We ran PBEsol on HSE06 geometries on substitutional Hf (Hf_{C}) in cubic diamond (C) (charge -1, spin 1/2, about D2d symmetry, nucleus: C with 4 C at 1.54 to 1.55 Å, 4.37 Å from the atom with the most spin, mean of 8 alike) and found that its ¹³C isotropic hyperfine parameter a_iso is 8.13 MHz, its dipolar ¹³C hyperfine coupling constant T (A∥ = a_iso + 2T) is 0.46 MHz and its spin-up minus spin-down electron count in the atom's Voronoi cell is 0.005 electrons. When Pt on Si's site in 3C-SiC (F-43m) (3C polytype, charge +1, spin 1/2, about C1 symmetry, nucleus: C with 3 Si at 1.86 to 1.91 Å and 1 Pt at 2.02 Å, 2.02 Å from the atom with the most spin) is calculated with DFT-HSE06, the ¹³C isotropic hyperfine parameter a_iso is 13.2 MHz, the dipolar ¹³C hyperfine coupling constant T (A∥ = a_iso + 2T) is 12.2 MHz, the spin-up minus spin-down electron count in the atom's Voronoi cell is 0.119 electrons, the Ns↑ − Ns↓ in the atom's PAW sphere is 0.004 electrons and the PAW-sphere p spin population of the atom is 0.059 electrons.